First-principles data

compound	space group	case	method	remark	result
NiAl(110) slab, initially bare, with N surface coverage of 8.7 atoms per square nanometre	-	0.92 nm² cell	rev-vdW-DF2//r2SCAN+rVV10	a rebuilt layer, which a real surface needn't reach; r2SCAN+rVV10 missed its lab check on level shifts	surface work function 4.18 eV; work function change upon surface modification -0.71 eV
NH3 adlayer/Al-terminated D0₂₃-ZrAl3(110)	-	1.47 nm² cell	rev-vdW-DF2	-	surface work function at 0.7 adsorbates/nm² 3.61 eV; Δq_Bader per adsorbate (mean, negative for electron gain) at 0.7 nm⁻² -0.05 e; surface work function at 2.7 adsorbates/nm² 2.33 eV; Δq_Bader per adsorbate (mean, negative for electron gain) at 2.7 nm⁻² -0.11 e; surface work function at 4.1 adsorbates/nm² 2.18 eV; Δq_Bader per adsorbate (mean, negative for electron gain) at 4.1 nm⁻² -0.18 e
adsorbate layer of CH3 on Ni2Al3(10-11) with Al termination	-	1.21 nm² cell	rev-vdW-DF2	-	surface work function at 0.8 adsorbates/nm² 3.98 eV; Δq_Bader per adsorbate (mean, negative for electron gain) at 0.8 nm⁻² -0.74 e; surface work function at 4.1 adsorbates/nm² 4.43 eV; Δq_Bader per adsorbate (mean, negative for electron gain) at 4.1 nm⁻² -0.73 e; surface work function at 5.8 adsorbates/nm² 4.63 eV; Δq_Bader per adsorbate (mean, negative for electron gain) at 5.8 nm⁻² -0.71 e
NiSi	No. 62	free-standing 1.28 nm thick (100) film, 20 atomic layers, both faces Si-terminated and cut 0.87 Å above the next Ni layer, with 5.4 H atoms/nm² adsorbed in an ordered layer on the top face	RPBE on rescaled r2SCAN geometries	this method missed its lab check on elements' work functions	WF (avg. of top and bottom faces) 4.75 eV
Pd2Al3	P-3m1	free-standing 0.44 nm diameter [10-10] nanowire, 7 atoms per repeat, as Al4Pd3	RPBE on rescaled r2SCAN geometries	this method missed its lab check on elements' work functions; partly reconstructed from the ideal cut; run without spin, though it may be magnetic	WF 3.68 eV
CoSi	No. 198	free-standing 0.62 nm thick (110) film, 12 atomic layers, both faces Si-terminated and cut 0.58 Å above the next Co/Si layer, with 3.7 N atoms/nm² adsorbed in an ordered layer on the top face	r²SCAN	this method missed its lab check on elements' work functions; magnetic here, unlike the bulk, perhaps spuriously; the adsorbed layer is unstable against desorbing as molecules	WF (avg. of top and bottom faces) 4.97 eV
TaN	Fm-3m	free-standing 0.78 nm diameter [110] nanowire, 14 atoms per repeat, as Ta7N7	r²SCAN	this method missed its lab check on elements' work functions; magnetic here, unlike the bulk, perhaps spuriously	WF 4.01 eV
Pt2Si	No. 139	free-standing 1.09 nm diameter [100] nanowire, 24 atoms per repeat, as Pt16Si8	r²SCAN	this method missed its lab check on elements' work functions	WF 5.12 eV
initially bare Ir(100), after adsorbing 10.2 Br per nm²	-	1.18 nm² cell	RPBE//r2SCAN+rVV10	r2SCAN+rVV10 missed its lab check on level shifts	surface work function 5.01 eV; work function change upon surface modification -0.39 eV
PdSi	Pnma	free-standing 1.12 nm thick (100) film, 16 atomic layers, both faces Si-terminated and cut 0.97 Å above the next Pd layer	PBEsol on rescaled r2SCAN geometries	this method missed its lab check on elements' work functions	WF 4.90 eV
TaSi2	P6222	free-standing 1.61 nm thick (10-10) film, 23 atomic layers, both faces Si-terminated and cut 0.66 Å above the next Si layer	RPBE on rescaled r2SCAN geometries	this method missed its lab check on elements' work functions	WF 4.33 eV
OsSi	No. 221	free-standing 1.46 nm thick (110) film, 7 atomic layers	r²SCAN	this method missed its lab check on elements' work functions	WF 5.09 eV
C2H4 on Rh(100)	-	1.16 nm² cell	rev-vdW-DF2	-	surface work function at 3.4 adsorbates/nm² 4.42 eV; Δq_Bader per adsorbate (mean, negative for electron gain) at 3.4 nm⁻² -0.15 e; surface work function at 4.3 adsorbates/nm² 4.34 eV; Δq_Bader per adsorbate (mean, negative for electron gain) at 4.3 nm⁻² -0.17 e; surface work function at 5.2 adsorbates/nm² 4.17 eV; Δq_Bader per adsorbate (mean, negative for electron gain) at 5.2 nm⁻² -0.20 e
adlayer of atomic Cu on Al/Cu-terminated θ-CuAl2(101)	-	1.41 nm² cell	rev-vdW-DF2	the surface itself rearranges; lies above a mixture of thinner and denser layers in rev-vdW-DF2	surface work function at 4.3 adsorbates/nm² 4.54 eV; Δq_Bader per adsorbate (mean, negative for electron gain) at 4.3 nm⁻² -1.10 e
initially bare Ag(111), after adsorbing 20.8 O per nm²	-	0.86 nm² cell	r2SCAN+rVV10	a rebuilt layer, which a real surface needn't reach; the slab may be too thin; this method missed its lab check on level shifts	surface work function 5.13 eV; work function change upon surface modification 0.62 eV
Co	No. 194	free-standing 0.79 nm thick (0001) film, 4 atomic layers, with 9.6 O atoms/nm² adsorbed in an ordered layer on the top face	PBEsol	this method missed its lab check on elements' work functions	WF (avg. of top and bottom faces) 5.56 eV